We ran HSE06 on r2SCAN geometries on an O atom (bonded to 2 In and 2 Zn; 2.53 Å from the defect) at an O vacancy holding two H (charge +2; as one H on metal and a hydroxyl; the missing O was bonded to 2 In and 1 Ga; nearest metals Ga at 1.7 Å, In at 2.0 Å, In at 2.4 Å, Ga at 3.3 Å and Zn at 3.8 Å) in amorphous InGaZnO4 of low density (4.75 g/cm³) (remark: such values missed their lab check; a learned potential made the glass) and found that its quadrupole coupling C_Q of ¹⁷O is 3.97 MHz.